First-principles data

We ran LDA on a neutral vacancy on the Ge sublattice in GeSiC$_2$ (R3m, #160) (28-atom supercell) (remark: doubtful: the moment doesn't fit the electron count, so bands are partly filled on this k-mesh) and found that its net spin moment of the cell is 1.73 μB and its largest spin moment on one atom is 0.383 μB.
When Pd$_{13}$Si$_2$(100) surface (P$\bar{1}$, #2) (9.7 Å slab) is calculated with r2SCAN, the mean distance to the nearest neighbour is 2.464 Å, the distance between the film's outermost nuclei is 9.338 Å and the shortest distance between two atoms is 2.292 Å.
We ran PBEsol on Ga$_4$CuPt$_2$Ba(10$\bar{1}$0) surface (R$\bar{3}$m, #166) (3.7 Å slab) and found that its surface energy is 1.08 J/m2.
We ran HSE06 on Ga$_4$Ti$_2$Sc(101) surface (I4/mmm, #139) (4.2 Å slab) and found that its density of states within about 0.2 eV of the Fermi level is 0.852 states/eV per atom.
We ran r2SCAN on a neutral vacancy on the Ge sublattice (site 3 of 5) in AlZr$_4$Ge$_7$ (C2, #5) (48-atom supercell) and found that its density of states within about 0.4 eV of the Fermi level is 0.264 states/eV per atom.
We ran PET-OMat-S (machine-learned potential) on a neutral vacancy on the Si sublattice (site 1 of 5) in SnSi$_3$ (P$\bar{4}$m2, #115) (Sn-rich limit, 24-atom supercell) and found that its formation energy is 2.08 eV.
When NpLi$_2$Na$_2$O$_5$(010) surface (Cm, #8) (9.0 Å slab) is calculated with r2SCAN, the net magnetic moment is 0.10 μB/atom.
When Mo$_3$VTa$_2$(101) surface (P4/mmm, #123) (9.0 Å slab) is calculated with HSE06, the calculated band gap is 0.00 eV.